Computed values

TaNbAsP (Cm); r²SCAN; cell length a: 12.07 Å; cell length b: 3.387 Å; length of lattice vector c: 6.790 Å; ρ_calc: 9.469 g/cm^3; average nearest-neighbor distance: 2.561 Å; lattice parameter β (conventional cell): 106.3 °